Computed values

process e⁻ + SiF(OH) → SiF⁻ + OH (DEA, gas phase)
functional: B2GP-PLYP-D3(BJ)//ωB97X-D3(BJ)
remark: not checked against measurements
thermochemical threshold Eth(0 K): 4.68 eV

O-adsorbed Al(110) (θ = 4.4 O/nm², initially adsorbate-free surface), reaction 1/2 O2(g) → O(surface), 0.90 nm² slab cell
functional: RPBE//r2SCAN+rVV10
remark: r2SCAN+rVV10 missed its lab check; a rebuilt layer, which a real surface needn't reach
mean energy of reaction for building up this coverage from zero: -3.94 eV
avg. reaction energy, initial coverage 2.2 nm⁻², final coverage as stated: -4.21 eV

Rh (Fm-3m), B hopping between interstitial positions
functional: r2SCAN+rVV10 on rescaled r2SCAN geometries
remark: the same calculation in r2SCAN missed its lab check on diffusivities
migration barrier for 3D diffusion without ZPE correction: 2.24 eV
ZPE-corrected 3D migration barrier (ZPE from r2SCAN): 2.21 eV

methylated amorphous SiO2 as a model for SiOCH, with 2.8 Si–CH3 nm⁻² and 1.4 OH nm⁻², reaction [CO2]H* + RuO4 → [CO2]ORuO2(OH)* at a full inhibitor layer of HCOOH (bound by HCOOH + OH* → CHO2* + H2O; 1.4 per nm²), less one molecule per cell,, in-plane cell area 1.45 nm²
functional: r2SCAN+rVV10
remark: one patch of a glass that a learned potential made; the slab may have a lower form
reacting H···O separation at the transition state: 1.25 angstrom
reacting C···O separation at the transition state: 2.12 angstrom
reacting C···H separation at the transition state: 1.31 angstrom

a free-standing (011) film of 12 cation layers cut from polar orthorhombic (Pca21) Hf0.5Zr0.5O2, polar axis c, Hf and Zr in alternate planes, 1×2 cell, with 1 × (O²⁻ added on the positive face and O²⁻ taken off on the negative face) per 75 Å² cell
functional: PBEsol on r2SCAN+rVV10 geometries
remark: not checked against measurements; rough, as the bare film leaves this phase
energy of the modified slab minus that of the bare slab, per pair of charges added to the faces: 1.499 eV

the gas-phase dissociative electron attachment e⁻ + CH3CHF → CH3CH⁻ + F, parent molecule: 1-fluoroethyl radical
functional: r2SCAN-D4//ωB97X-D3(BJ)
remark: not checked against measurements
thermochemical threshold Eth(0 K): 4.92 eV

clean Pt(111), reaction MoCl5 → MoCl4* + Cl* at a full inhibitor layer of 3-hexyne (bound by hexyne → C6H9* + ½ H2; 3.0 per nm²), less one molecule per cell,, 10 Pa gas pressure, 1.67 nm² cell
functional: transition-state theory on optB88-vdW//r2SCAN+rVV10
remark: not checked against measurements; an unconfirmed saddle; with estimated vibrations
kB T² d ln k/dT for the reaction from the adsorbed state at 400 °C: 0.80 eV
log10(k/s⁻¹) from the adsorbed state at 400 °C: 7.2
common logarithm of the rate coefficient for the reverse process (per second) at 400 °C: 10.1
lg(rf / s⁻¹) per site, reverse reaction excluded, T = 400 °C: 4.1

polar orthorhombic (Pca21) ZrO2 with Sc on 6.25% of the cation sites and compensating vacancies on 1.56% of the O sites, Zr30Sc2O63 SQS (one configuration), (111) film, in-plane strain 0% biaxial, single domain, long axis labelled 1, polarization axis labelled 3 with its sense taken from the fluorite parent
functional: r²SCAN
remark: not checked against measurements
elastic tensor component C44: 79 GPa
elastic tensor component C55: 76 GPa
elastic tensor component C66: 110 GPa

the aqueous reaction H2O + GeH3(GeH3) → GeH4 + GeH3(OH), undissociated molecules at 1 mol/L in pure water, no explicit solvent
functional: LC-ωPBE-D3(BJ)/SMD//B3LYP-D4
remark: checked against only a few measurements
free-energy change ΔG from reactants to products at 25 °C: 7.5 kJ/mol

amorphous InGaZnO_x (In/Ga/Zn molar ratio 2/2/1), O atom (bonded to 2 In and 2 Ga at 1.89 to 2.47 Å), defect-free quenched configuration #4
functional: r2SCAN with semicore states
remark: such values missed their lab check; a learned potential made the glass
¹⁷O C_Q: 3.07 MHz

adsorbed CCH2CHC on Ru(0001) with preadsorbed CN at 2.0 per nm², slab cell with a surface area of 1.02 nm²
functional: optB88-vdW//rev-vdW-DF2
remark: the same calculation in rev-vdW-DF2 missed its lab check on clean surfaces
energy of formation from CH4(g) and H2(g): 3.36 eV
adsorption energy penalty vs. the clean surface (positive = weaker binding): 0.04 eV

aqueous conversion of [In(C3H2O4)(OH)(H2O)3] (octahedral, singlet, ligand bound by 2 carboxyl O) to [In(C3H2O4)(OH)(H2O)4] (octahedral, singlet, ligand bound by 1 carboxyl O), balanced by liquid water; ligand, in any protonation state: malonate
functional: r2SCAN-D4/SMD//B3LYP-D4 with no outer waters
remark: not checked against measurements
Gibbs energy change under standard-state conditions at 25 °C: 23.5 kJ/mol

bare W(110) versus amorphous Si3N4 with 4.3 NH2 and 4.3 NH per nm², initial uptake of HfCl4 after the inhibitor butyl(dimethylamino)dimethylsilane (100 Pa; a layer with a one-molecule gap in each cell wherever it stays), precursor at 10 Pa
functional: transition-state theory on optB88-vdW//r2SCAN+rVV10 (no better than guessing on published processes)
remark: r2SCAN+rVV10 missed its lab check on sticking probabilities; first steps on ideal surfaces, not a film's selectivity; one patch of a glass that a learned potential made; the slab has a lower form; this approach missed its lab check on selectivity; uptake on Si3N4 may be too high; uptake on W(110) is rough
orders of magnitude by which uptake on W(110) is faster than on Si3N4 at 150 °C: -0.1
orders of magnitude by which uptake on W(110) is faster than on Si3N4 at 250 °C: -0.4
orders of magnitude by which uptake on W(110) is faster than on Si3N4 at 350 °C: -0.9

osmium silicide (OsSi) (Pm-3m), Os-Si divacancy
functional: RPBE
remark: the same calculation in r2SCAN missed its lab check on diffusion in compounds; a lower path may exist
activation barrier for hopping: 2.38 eV
diffusion activation energy Q, E_f + Em, stoichiometric composition at 300 °C: 4.41 eV

Hf0.5Zr0.5O2 in space group Pca2₁ (No. 29), (001) film, biaxial strain ε = +1%, one quasi-random cation arrangement in a Hf16Zr16O64 cell
functional: r2SCAN+rVV10
average volume per cation: 33.96 Å3
average anion off-centering along the polar direction, relative to the fluorite sites: 0.278 angstrom
average in-plane normal stress, (σ1 + σ2)/2, tension positive: 4.6 GPa

Ti-Ni-Cu compound TiNi2Cu (Pmmn), with b the longer of the a and b axes
functional: r2SCAN + Boltzmann transport
remark: this method missed its lab check
a-axis electron mean free path at 295 K, ρλ/ρph: 8.74 nm
b-axis electron mean free path at 295 K, ρλ/ρph: 8.16 nm
electron mean free path in the c direction at 295 K, as the ρλ product over the electron-phonon resistivity: 7.92 nm
a-axis electron mean free path at 295 K (current-weighted average): 9.58 nm
current-weighted electron MFP along b at 295 K: 9.37 nm
current-weighted electron MFP along c at 295 K: 9.01 nm